* intermetallic LiSn (R-3m, no. 166): r2SCAN meta-GGA crystallographic density Dx 4.32 g/cm³, formation energy ΔEcp relative to the most competing phases 75 meV per atom, cohesive energy Ec 2.67 eV atom⁻¹, N(EF) 0.12 per eV per atom
* ErRuO4 (P-1): r2SCAN meta-GGA E_f -2.3 eV atom⁻¹
* YNdCa2Li2F12 (C2, no. 5): r2SCAN0 E_f -4.2 eV atom⁻¹
* MoAu2CO6 (P-1, no. 2): r2SCAN+rVV10 maximum local moment m_max 0.57 Bohr magnetons, magnetic polarization J 0.00 T, abs(P(EF)) 0.00 %, magnetic energy difference ΔE = E_other − EFM (lowest-energy other order) -11 meV per magnetic atom
* LiScRhSb (F-43m): r2SCAN meta-GGA shear modulus 61 GPa, E 155 GPa
* Li2SiF6 (P321, no. 150), (10-10) slab: r2SCAN meta-GGA E_surf 0.5 J/m^2
* manganese tungsten oxide Mn2WO5 (P21/c, no. 14): r2SCAN+U maximum local moment m_max 4.14 Bohr magnetons, magnetic polarization J 0.00 T, magnetic energy difference ΔE = E_other − EFM (lowest-energy other order) -18 meV per magnetic atom
* intermetallic CaSn2 (R-3m, no. 166): r2SCAN+rVV10, harmonic frequency of the lowest-lying optic mode at the Brillouin-zone centre (r²SCAN, imaginary taken as negative) 133 cm⁻¹, max. phonon frequency at q = 0 (r2SCAN, without NAC) 192 cm⁻¹, lowest cell-doubling phonon frequency (r2SCAN, negative if imaginary) 42 cm⁻¹, r²SCAN minimum phonon frequency (negative if imaginary, otherwise set to 0) 0 cm⁻¹, maximum phonon frequency (r2SCAN) 212 cm⁻¹, first moment of the normalized r2SCAN phonon density of states 124 cm⁻¹
* titanium zinc silicide Ti2Zn3Si (Pmma, no. 51): r2SCAN meta-GGA (remark: the magnetic order is undecided) maximum local moment m_max 0.33 Bohr magnetons, magnetic polarization J 0.00 T, abs(P(EF)) 0.00 %, magnetic energy difference ΔE = E_other − EFM (lowest-energy other order) -1 meV per magnetic atom
* intermetallic CaNb6Ga (P4/nmm, no. 129): r2SCAN meta-GGA V/N 20 Å3/atom
* V2CS2 (R-3m, no. 166): r2SCAN meta-GGA crystallographic density Dx 4.19 g/cm³, formation energy ΔEcp relative to the most competing phases 256 meV per atom, cohesive energy Ec 5.37 eV atom⁻¹, N(EF) 0.22 per eV per atom
* intermetallic ZrFe (Cmcm, no. 63): r2SCAN meta-GGA magnetization M 0.0 μ_B/atom
* TeO3 (P41212): r2SCAN meta-GGA crystallographic density Dx 4.87 g/cm³, formation energy ΔEcp relative to the most competing phases 359 meV per atom, cohesive energy Ec 3.27 eV atom⁻¹ [measured: TeO3 (R-3c): density 5.07 g/cm³]
* HfVZn2 (R3m), no spin: r2SCAN meta-GGA V/N 15 Å3/atom
* AlSbO3S (P-1, no. 2): r2SCAN+rVV10 E_f -2.0 eV atom⁻¹
* GeS3 (C2, no. 5): r2SCAN+rVV10 V/N 24 Å3/atom